DFT results

- H3PO4-aided water scission of the Si-O bond in SiF3-OH, in the aqueous phase, 3 further explicit waters, etchant at 1 mol/L, associative path: r2SCAN-D4/SMD//B3LYP-D4 (remark: this method missed its lab check) free energy of activation ΔG_act (25 °C, max. rise from reactants or any prior minimum) 31.3 kJ mol⁻¹, log10(k_Eyring/s⁻¹) per bond at 25 °C with 1 mol/L etchant 7.3
- a-In-Zn-O (cation ratio In:Zn = 1:1), Zn atom (bonded to 4 O; 3.73 Å from the defect) at interstitial H (charge -1; as H on metal; nearest metals Zn at 1.6 Å, Zn at 1.6 Å, In at 2.9 Å, In at 2.9 Å and In at 3.2 Å): r2SCAN meta-GGA (remark: such values missed their lab check; a learned potential made the glass; usually not the lowest form at this charge; includes a lasting rearrangement of the glass) ⁶⁷Zn NQCC (C_Q) 11.0 MHz, asymmetry parameter η of the electric field gradient tensor 0.64
- sinoite (N2OSi2), aluminum atom occupying a silicon lattice site complexed with an oxygen antisite on the nitrogen site, in its lowest form at each charge: DD-r2SCAN (remark: not checked against measurements) Ω_rel for q = +1 with EF at the valence-band maximum 1.1 Å^3, relaxation volume of the defect with charge +1, electron chemical potential at the CBM 11.2 Å^3
- 4-cation-layer free-standing (001) slab of C2/m θ-Al2O3, indexed on a 11.8 × 2.9 × 5.6 Å cell, bare: r2SCAN+rVV10 (remark: not checked against measurements; it may have no barrier to the lower form; only metastable) mean metal–ligand bond distance ⟨d⟩ in metal layer 1 numbered from the termination with the higher vacuum level 1.840 Å, mean metal–ligand bond distance ⟨d⟩ in metal layer 2 numbered from the termination with the higher vacuum level 1.837 Å, mean metal–ligand bond distance ⟨d⟩ in metal layer 3 numbered from the termination with the higher vacuum level 1.842 Å, mean metal–ligand bond distance ⟨d⟩ in metal layer 4 numbered from the termination with the higher vacuum level 1.855 Å
- ZrSi2 (Cmcm), Ge migration by the vacancy mechanism, on Si's site, paired with a vacancy of Si, axes c < a < b: RPBE on r2SCAN geometries (remark: the same calculation in r2SCAN missed its lab check) activation energy of diffusion at a fixed vacancy concentration 1.06 eV
- NaCl-type AlN with 25% Ca and 25% Ge substitution on the cation sublattice, stress-free, one quasi-random Al24Ca12Ge12N48 cell: r2SCAN+rVV10 Bader charge of Al (average) 2.50 e, Bader charge of Ge (average) 1.99 e, Bader charge of Ca (average) 1.44 e, Bader charge of N (average) -2.11 e
- cubic GaP, niobium atom occupying a gallium lattice site, net spin 2 μB at charge 0 and 1 μB at charge -1: r2SCAN meta-GGA (remark: the spin is unsure) offset ΔQ of the potential energy curve minima for charge states 0 and -1 0.93 amu^½ Å, ΔR_max between charge states 0 and -1 0.05 Å
- (2×1)-reconstructed Si(100) carrying one H on every dimer atom, etch step (*Si)2(*SiH)Si(OH) + OH(g) → Si-O-Si, with the radical bridging the two atoms whose bond has parted (OH• breaking the Si-Si back bond), 1.18 nm² cell: HSE06-D3(BJ)//r2SCAN+rVV10 (remark: not checked against measurements; the product isn't quite the equation's) product energy relative to the isolated reactants, at the most favourable site found -2.43 eV
- atomic oxygen on Ir(111) at a preadsorbed hfac coverage of 1.9 nm⁻², 1.61 nm² cell, hfac: hexafluoroacetylacetonate: RPBE//rev-vdW-DF2 (remark: the same calculation in rev-vdW-DF2 missed its lab check on clean surfaces) formation energy relative to H2O(g) and H2(g) 1.03 eV
- the reaction Co(Me-amd)2* + H* → Co(Me-amd)* + HMe-amd* on Si-terminated CoSi2(111) precovered with 8.1 H per nm², 1.49 nm² cell, HMe-amd: N,N'-dimethylacetamidine, Me-amd: N,N'-dimethylacetamidinate: r2SCAN+rVV10//rev-vdW-DF2 (remark: the same calculation in rev-vdW-DF2 missed its lab check on clean surfaces' barriers; it may split as it lands; the layer has a lower arrangement that the search missed) energy barrier measured from the isolated adsorbed reactants 1.03 eV
- W2C (P-31m), interstitial N, another low site, N next to 6 W and 1 C, host C displaced off the lattice sites, 2.02 Å from the nearest ideal W site: r2SCAN meta-GGA minimum N-W distance 2.09 Å, minimum N-C distance 2.63 Å, off-centre distance of N from the nearest C vacancy site 2.2 Å
- fluorinated HfO2(-111) (monoclinic, rearranged, with F) + 3.1 adsorbed HF per nm², reaction HF(g) → HF(surface, split or whole), 1.31 nm² cell: HSE06//r2SCAN+rVV10 (remark: not checked against measurements; a rebuilt layer, which a real surface needn't reach) mean energy of reaction for building up this coverage from zero -1.20 eV, incremental reaction energy, averaged from 1.5 per nm² up to this coverage -1.14 eV
- amorphous phase of In-Ga-Zn-O with 2:1:3 cation stoichiometry, In atom (bonded to 6 O; 3.81 Å from the defect) at interstitial H (charge -1; as H on metal; nearest metals In at 1.8 Å, Zn at 2.4 Å, Zn at 2.5 Å, In at 2.8 Å and Zn at 3.0 Å): HSE06 on r2SCAN geometries (remark: such values missed their lab check, which had only other elements; a learned potential made the glass; usually not the lowest form at this charge) ¹¹⁵In NQCC (C_Q) -166 MHz
- amorphous phase of In-Ga-Zn-O with 5:1:6 cation stoichiometry, Zn atom (bonded to 4 O; 2.83 Å from the defect) at an O vacancy holding one H (charge +1; as H on metal; the missing O was bonded to 2 In and 2 Zn; nearest metals Zn at 1.7 Å, In at 2.0 Å, In at 2.6 Å, Zn at 2.8 Å and Zn at 3.0 Å): r2SCAN meta-GGA (remark: not checked against measurements; a learned potential made the glass; without the cell's charged background, about 0.2 eV higher per unit of positive charge; with the core hole its sign may differ) ΔEB(Zn 1s, initial state) with respect to the pristine-film Zn average 0.46 eV, Zn 1s binding energy shift in the initial-state approximation, relative to the same atom without the defect 0.43 eV
- amorphous form of Ga2O3, Ga atom (bonded to 4 O; 2.49 Å from the defect) at an O vacancy (charge +2; the missing O was bonded to 3 Ga; nearest metals Ga at 1.8 Å, Ga at 2.5 Å, Ga at 2.5 Å, Ga at 2.5 Å and Ga at 3.1 Å): r2SCAN meta-GGA (remark: not checked against measurements; a learned potential made the glass; includes a lasting rearrangement of the glass; without the cell's charged background, about 0.2 eV higher per unit of positive charge; with the core hole its sign may differ) ΔEB(Ga 1s, initial state) with respect to the pristine-film Ga average 0.34 eV, Ga 1s binding energy shift in the initial-state approximation, relative to the same atom without the defect 0.42 eV
- wurtzite AlN, hafnium atom occupying an aluminum lattice site, charge 0, spin 1/2, about Cs symmetry, nucleus: Al with 4 N at 1.87 to 1.89 Å, 3.26 Å from the atom with the most spin: PBEsol on HSE06 geometries (remark: the isotropic part lacks core polarization) a_iso(²⁷Al) 43.1 MHz, ²⁷Al anisotropic hyperfine constant b (A∥ = a + 2b) 1.41 MHz
- amorphous phase of In-Ga-Zn-O with 1:2:1 cation stoichiometry, O atom (of a hydroxyl; neighbours Ga at 1.84 Å (which has 4 O), Zn at 2.11 Å (5 O); H at 0.989 Å; 0.99 Å from the defect) at an O vacancy holding two H (charge +2; as one H on metal and a hydroxyl; the missing O was bonded to 2 Ga and 1 Zn; nearest metals Ga at 1.7 Å, Zn at 2.1 Å, Ga at 2.9 Å, Ga at 3.1 Å and Zn at 3.3 Å): LAK ΔSCF on r2SCAN geometries (remark: a learned potential made the glass; includes a lasting rearrangement of the glass; without the cell's charged background, about 0.2 eV higher per unit of positive charge) ΔBE(O 1s) relative to the O mean in the defect-free film 1.27 eV
- reaction Ta(CH3)3Cl2(g) + SiH3N(CH3)2(g) → Ta(N(CH3)2)(CH3)3Cl(g) + SiH3Cl(g) (ligand exchange): ωB97X-D3(BJ) entropy of reaction at 298 K and 1 bar -10.2 J/(mol K), zero-point energy correction to the reaction enthalpy 0.3 kJ mol⁻¹
- NiSi2 (Fm-3m), randomly placed W atoms on Ni sites, 5.8 per 100 lattice sites, or 17% of the Ni sites, atoms at rest, averaged over directions: LDA + Kubo-Greenwood on PBEsol geometries ρ_res 136 μΩ-cm, specific residual resistivity of the defects ρ0/c 23 μΩ cm per % of sites
- intermediate for Sc-N bond breaking in aqueous HCl etching of ScN (cluster model ScF2(H2O)-NHSc(OH)2(H2O)), 3 further explicit waters, etchant at 1 mol/L, its parts already together, a path on which the metal first binds the new group; at this point: with the bond whole and a new group other than water on the metal: B3LYP-D4/C-PCM d(Sc–N) for the bond to the leaving group 2.189 Å, Sc–Cl distance to the incoming group 2.524 Å, angle subtended at the central atom by the added group and the leaving group 96 °
- the aqueous cleavage of the Ga-O bond of Ga(OH)F(H2O)-OGa(OH)2(H2O) (a cluster model of Ga2O3) by HF, 3 further explicit waters, etchant at 1 mol/L, a path on which the metal first binds the new group: ωB97M-V/SMD//B3LYP-D4 (remark: this method missed its lab check; includes the metal's uptake of water; the metal may hold too few waters; forms with a further bridge, which can be much lower, were left out) ΔE_elec of the reactant complex vs. separated reactants -110.6 kJ mol⁻¹, electronic energy of the first transition state (Ga–F bond formation with hydrogen transfer) with respect to the isolated reactants -71.6 kJ mol⁻¹, electronic energy change from the isolated reactants to the product complex -107.3 kJ mol⁻¹
- cubic Y2O3 (Ia-3), F on O's site next to F on O's site, charge 0: r2SCAN meta-GGA (remark: such values missed their lab check) initial-state O 1s core-level binding-energy shift relative to the perfect crystal (single atom 2.7 Å from the defect center, lower value of the 2 inequivalent sites at that distance) -0.07 eV, initial-state O 1s core-level binding energy shift relative to the pristine crystal for an atom 2.7 Å from the defect center (higher value of 2 inequivalent site types at that distance) 0.19 eV, ΔEB(O 1s) w.r.t. perfect bulk (initial-state approx., 1 atom, 2.9 Å from defect center) -0.21 eV, initial-state O 1s core-level binding-energy shift relative to the perfect crystal, averaged over 2 atoms 3.6 Å from the defect center -0.14 eV, ΔEB(O 1s) w.r.t. perfect bulk (initial-state approx., 1 atom, 4.0 Å from defect center) 0.12 eV, ΔEB(O 1s) w.r.t. perfect bulk (initial-state approx., 1 atom, 4.4 Å from defect center) 0.10 eV
- Mo3Si (Pm-3n), Cr3Si-type structure, in shear on (011) along [100], other stresses relaxed: RPBE (remark: past the first instability in r2SCAN) true shear stress at a shear strain of 28% 21.1 GPa, true shear stress at a shear strain of 31.5% 20.9 GPa, true shear stress at a shear strain of 35% 20.0 GPa
- α-AlF3(01-12) at its sixfold site, ligand transfer F* + Sn(acac)2 → acac* + SnF(acac), which hands acac to a top Al atom (originally bonded to 6 F), 1.92 nm² cell: HSE06-D3(BJ)//r2SCAN+rVV10 (remark: r2SCAN+rVV10 missed its lab check on barriers; a lower path may exist; the saddle may be that of another motion) activation barrier from an intermediate 1.39 eV, ETS relative to the separated reactants -1.27 eV, reverse barrier height referenced to the adsorbed products 2.43 eV